Simulation summary

rev-vdW-DF2 run on adsorbed BH2OC(CH3)(CHC(CH3)(O)) on Mo(321) (remark: this method missed its lab check) finished: adsorption energy E_ads (negative = bound) = -3.56 eV, formation energy ΔE_f with respect to gaseous BH3, H2O, CH4 and H2 = 0.00 eV
RPBE ΔSCF on r2SCAN+rVV10 geometries run on O(2×2)/Ru(0001) surface with hcp-site O at 1/4 ML coverage, C atom (in C10H9Ru; bonded to 2 C and Ru, and to 3 Ru of the surface) of the adsorbed product of the step RuCp2 → C10H9Ru* + H* (RuCp2 dissociates at a C-H bond of a ring), at a coverage of 0.99/nm² (remark: not checked against measurements; the product may have lower forms) finished: C 1s core-electron binding energy shift (ΔCEBE) from C attached to H, 2 C and Ru in an isolated RuCp2 molecule after adding the work function of the surface without adsorbate = -0.58 eV
DFT-HSE06 run on O vacancy in a-InGaZnO4 (quench rate 270 K/ps), N = 168 atoms, sample 4 (remark: a learned potential made the glass; not checked against measurements; the RPA puts such levels lower in energy) finished: E_c − E(+2/0), lowest-energy site for each charge state = -0.43 eV
LAK on r2SCAN geometries run on amorphous indium gallium zinc oxide with an atomic ratio of In:Ga:Zn = 1:1:4, Ga atom (bonded to 4 O; 3.56 Å from the defect) at interstitial H (charge -1; as H on metal; nearest metals Zn at 1.7 Å, In at 2.0 Å, Zn at 2.4 Å, Zn at 3.1 Å and Ga at 3.3 Å) (remark: such values missed their lab check; a learned potential made the glass; usually not the lowest form at this charge) finished: ⁷¹Ga quadrupolar coupling constant C_Q = 21.7 MHz
rev-vdW-DF2 run on hydroxylated monoclinic HfO2(-111) slab carrying 2.3 bridging and 2.3 terminal OH groups per square nanometer, band of the bend of OH bonded to two Hf (the lower in wavenumber of 2 such; one mode per cell) at the reacting site before the step OH* + aniline → NHPh* + H2O, cell area 1.3 nm² (remark: not checked against measurements) finished: IR intensity per cell from the dynamic dipole normal to the surface = 29 km/mol
LAK + Boltzmann transport with a constant mean free path run on Hf2Si (space group I4/mcm, tetragonal), DFT-r2SCAN optimised crystal structure (remark: not checked against measurements) finished: Δρ_⊥/ρ_0 (orbital, averaged over three axes, Bλ = 100 T·nm) = 2.6 %, Δρ_⊥/ρ_0 (orbital, averaged over three axes, Bλ = 1000 T·nm) = 64 %, ordinary (orbital) longitudinal magnetoresistance averaged over three axes at a field–mean-free-path product of 100 T nm = 1.1 %, ordinary (orbital) longitudinal magnetoresistance averaged over three axes at a field–mean-free-path product of 1000 T nm = 17 %
transition-state theory with Eckart tunneling on r2SCAN-D4//ωB97X-D3(BJ) run on gas-phase reaction Hf(CH3O)(MeCp)2(CH3) + HOSiH2OSiH2OH → Hf(OSiH2OSiH2OH)(MeCp)2(CH3) + CH3OH, second reactant: a molecular model of a pair of neighbouring silanols; surface modeled: silica (remark: not checked against measurements; a proton relay through the neighboring OH wasn't searched, and can be far lower; overstated, as the saddle lies below the reactants) finished: base-10 logarithm of the limiting high-pressure rate constant k_∞ in cm³ molecule⁻¹ s⁻¹ at 100 °C = -15.0, base-10 logarithm of the limiting high-pressure rate constant k_∞ in cm³ molecule⁻¹ s⁻¹ at 200 °C = -15.7, base-10 logarithm of the limiting high-pressure rate constant k_∞ in cm³ molecule⁻¹ s⁻¹ at 300 °C = -16.1, base-10 logarithm of the limiting high-pressure rate constant k_∞ in cm³ molecule⁻¹ s⁻¹ at 400 °C = -16.4
DFT-HSE06 run on β-Si3N4 (space group P6_3/m, hexagonal), Re_Si, spin magnetic moments of 1 and 0 μB in charge states -2 and -3, respectively (remark: one charge is never the lowest (negative U)) finished: mass-weighted structural difference ΔQ = (Σ m_i ΔR_i²)^½ between charge states -2 and -3 = 2.93 amu^½ Å, largest atomic displacement between the -2 and -3 charge states = 0.41 Å
B2GP-PLYP-D3(BJ)//ωB97X-D3(BJ) run on the gas-phase dissociative electron attachment e⁻ + SnCl3(StBu) → SnCl2(StBu) + Cl⁻ (remark: not checked against measurements) finished: thermodynamic threshold (T = 0 K) = 0.03 eV
LAK on r2SCAN geometries run on amorphous Ga-Zn oxide (Ga:Zn = 1:2), O atom (bonded to 1 Ga and 2 Zn; 3.21 Å from the defect) at an O vacancy (charge +2; the missing O was bonded to 4 Zn; nearest metals Zn at 2.1 Å, Zn at 2.4 Å, Zn at 2.5 Å, Zn at 2.9 Å and Ga at 3.0 Å) (remark: such values missed their lab check; a learned potential made the glass; includes a lasting rearrangement of the glass) finished: ¹⁷O quadrupole coupling constant (C_Q) = 4.65 MHz
transition-state theory on r2SCAN+rVV10 (no better than guessing on published processes) run on bare W(110) vs. amorphous Si3N4, NH2 and NH densities 4.3 and 4.3 nm⁻², initial uptake of bis(ethylbenzene)molybdenum after the inhibitor (dimethylamino)trimethylsilane (100 Pa; a full layer wherever it stays), P_prec = 10 Pa (remark: this method missed its lab check on sticking probabilities; first steps on ideal surfaces, not a film's selectivity; one patch of a glass that a learned potential made; the slab has a lower form; this approach missed its lab check on selectivity; uptake on Si3N4 is rough; uptake on W(110) is rough) finished: base-10 logarithm of the uptake rate on W(110) relative to Si3N4 at 150 °C = 10.0, base-10 logarithm of the uptake rate on W(110) relative to Si3N4 at 250 °C = 8.1, base-10 logarithm of the uptake rate on W(110) relative to Si3N4 at 350 °C = 6.8
B3LYP-D4/C-PCM run on first transition state in the aqueous cleavage of the Sn-N bond of Sn(OH)3-NHSn(OH)3 (a cluster model of the oxidised surface of a nitride of Sn) by HCl, 3 further explicit waters, etchant at 1 mol/L, its parts already together, a path on which the metal first binds the new group; at this point: Sn-Cl forms finished: tin–nitrogen separation along the bond to the leaving group = 2.139 Å, abs(ν_imag) = 62 cm-1, length of the forming Sn–Cl bond = 3.350 Å, angle of the bond being formed to the leaving-group bond = 142 deg
LC-ωPBE-D3(BJ)/SMD//B3LYP-D4 run on the aqueous cleavage of the Ge-H bond of GeH(GeH3)2-H (a cluster model of germanium) by water, no further explicit waters, etchant at 1 mol/L, direct path with no adduct (remark: this method missed its lab check; the change with temperature is unreliable; ωB97M-V's barriers for Ge and SiGe are far above those from measured etch rates) finished: log10 k (Eyring, per bond, k in s⁻¹, 80 °C, pure water) = -20.7, log10 k (Eyring, per bond, k in s⁻¹, 160 °C, pure water) = -15.3
r2SCAN-D4//ωB97X-D3(BJ) run on gas-phase dissociative electron attachment e⁻ + SnMe2Et → SnMeEt + CH3⁻ (remark: not checked against measurements) finished: thermodynamic threshold (T = 0 K) = 1.75 eV
ωB97M-V/SMD//B3LYP-D4 run on aqueous cleavage of the Si-Si bond of SiH3-SiH3 (a cluster model of silicon) by two HF, with 3 extra waters treated explicitly, 1 mol L⁻¹ preassembled etchant, direct pathway involving no adduct (remark: this method missed its lab check; the change with temperature is unreliable) finished: Gibbs free energy barrier at 80 °C (largest rise from the reactants or any preceding minimum) = 126.8 kJ mol⁻¹, base-10 logarithm of the per-bond Eyring rate in s⁻¹ at 80 °C and a pre-associated etchant concentration of 1 mol L⁻¹ = -5.9
r2SCAN-D4//PBE0-D3(BJ) run on gas-phase reaction AlH2(NHtBu) → AlH2(NH2) + Me2C=CH2 (remark: not checked against measurements) finished: ΔH‡ (298 K), one step = 296.1 kJ mol⁻¹